Computed values

Q: What does DFT (PBE) give for Ni<sub>2</sub>Co<sub>21</sub>B<sub>6</sub> (space group #225)?
A: The formation energy from the elements is -0.13 eV per atom.

Task: estimate the r²SCAN+rVV10 result for Zr8C3N5 (space group C2/m) (C2/m order with 29% unlike pairs).
Answer: formation energy from the elements -1.70 eV per atom

Task: estimate the SevenNet-0 (machine-learned potential) result for NbMoIr<sub>6</sub> (space group #187).
Answer: formation energy from the elements -0.44 eV per atom

Task: estimate the PBEsol+D3(BJ) result for Zn<sub>2</sub>SnGeO<sub>6</sub> (space group #146) (remark: doubtful: it includes the strain energy of another functional's geometry).
Answer: formation energy from the elements -1.77 eV per atom

Q: What does r2SCAN meta-GGA give for Ti2Ta2Ru5Ni (space group P4mm) (remark: doubtful: it includes the strain energy of another functional's geometry)?
A: The formation energy from the elements is -0.47 eV per atom.

Q: What does DFT (PBEsol) give for WTeSO<sub>9</sub> (space group #156) (remark: doubtful: it includes the strain energy of another functional's geometry)?
A: The formation energy from the elements is -0.85 eV per atom.

Q: What does rSCAN give for a sheet of Bi<sub>3</sub>SbS<sub>6</sub> (remark: doubtful: it includes the strain energy of another functional's geometry)?
A: The formation energy from the elements is -0.37 eV per atom.

Q: What does DFT (PBE) give for GaAlBP<sub>3</sub> (space group #20)?
A: The formation energy from the elements is -0.37 eV per atom.

Task: estimate the DFT (PBEsol) result for MoIrSiGe (space group #25) (remark: doubtful: it includes the strain energy of another functional's geometry).
Answer: formation energy from the elements -0.25 eV per atom

Task: estimate the SevenNet-l3i5 (machine-learned potential) result for RbSbP<sub>2</sub> (space group #227).
Answer: formation energy from the elements 0.52 eV per atom

Q: What does PET-OMat-S (machine-learned potential) give for CaPt2Cd (space group Fm-3m)?
A: The formation energy from the elements is -0.53 eV per atom.

Q: What does PBE+SOC give for Sn<sub>4</sub>PbSTe<sub>4</sub> (space group #160) (remark: doubtful: it includes the strain energy of another functional's geometry)?
A: The formation energy from the elements is -0.35 eV per atom.

Q: What does DFT-LDA give for LiPbBi (space group #216)?
A: The formation energy from the elements is -0.12 eV per atom.

Q: What does DFT-LDA give for HfNbV<sub>2</sub>Se<sub>8</sub> (space group #10)?
A: The formation energy from the elements is -0.76 eV per atom.

Task: estimate the DFT (PBEsol) result for NbTaCSi (space group R3m).
Answer: formation energy from the elements -0.49 eV per atom

Q: What does PET-MAD-S 1.6 (machine-learned potential) give for CdHg4SSe4 (space group Imm2)?
A: The formation energy from the elements is -0.36 eV per atom.

Q: What does DFT (PBEsol) give for BaSrTiPbO<sub>6</sub> (space group #25) (remark: doubtful: it includes the strain energy of another functional's geometry)?
A: The formation energy from the elements is -2.49 eV per atom.

Q: What does r2SCAN meta-GGA give for rutile-type TaO<sub>2</sub>?
A: The formation energy from the elements is -2.80 eV per atom.

Task: estimate the r²SCAN+rVV10 result for CrSe<sub>2</sub> (space group #205).
Answer: formation energy from the elements -0.60 eV per atom

Q: What does PET-OMat-S (machine-learned potential) give for SrTiGa<sub>4</sub> (space group #191)?
A: The formation energy from the elements is -0.29 eV per atom.

Task: estimate the PBE+U result for Pb<sub>2</sub>NiMoO<sub>6</sub> (space group #87).
Answer: formation energy from the elements -1.67 eV per atom

Task: estimate the DFT (PBE) result for Mg<sub>3</sub>CdO<sub>4</sub> (space group #221) (remark: doubtful: it includes the strain energy of another functional's geometry).
Answer: formation energy from the elements -2.14 eV per atom

Q: What does PBE+U give for GdTa<sub>3</sub>O<sub>9</sub> (space group #11)?
A: The formation energy from the elements is -3.52 eV per atom.

Q: What does r2SCAN meta-GGA give for ScPb2AsO6 (space group P4/mmm) (remark: doubtful: it includes the strain energy of another functional's geometry)?
A: The formation energy from the elements is -1.84 eV per atom.

Q: What does r²SCAN+SOC give for Cs<sub>2</sub>PdAgF<sub>6</sub> (space group #225) (remark: doubtful: it includes the strain energy of another functional's geometry)?
A: The formation energy from the elements is -2.13 eV per atom.

Q: What does DFT (PBEsol) give for InAuN2 (space group R-3m)?
A: The formation energy from the elements is 0.95 eV per atom.

Task: estimate the DFT (PBE) result for AgSnN (space group #186).
Answer: formation energy from the elements 0.44 eV per atom

Task: estimate the DFT (PBEsol) result for K<sub>2</sub>CoNiF<sub>6</sub> (space group #123) (remark: doubtful: the run may have ended in a false, metastable or unconverged electronic or spin state).
Answer: formation energy from the elements -2.12 eV per atom

Q: What does DFT (PBEsol) give for Ni8CN (space group P4/mmm) (spins ferromagnetic) (remark: doubtful: it includes the strain energy of another functional's geometry)?
A: The formation energy from the elements is 0.13 eV per atom.

Q: What does DFT (PBEsol) give for TiIn<sub>3</sub>O<sub>6</sub> (space group #146)?
A: The formation energy from the elements is -1.92 eV per atom.

Q: What does SCAN give for ZrS<sub>2</sub> (space group #137) (remark: doubtful: it includes the strain energy of another functional's geometry)?
A: The formation energy from the elements is -1.63 eV per atom.
Experimentally, ZrS2 (α, P-3m1) has a formation enthalpy of -577.39 kJ/mol, or -1.9948 eV/atom (298 K).

Q: What does SevenNet-l3i5 (machine-learned potential) give for SiSn (space group #194)?
A: The formation energy from the elements is 0.43 eV per atom.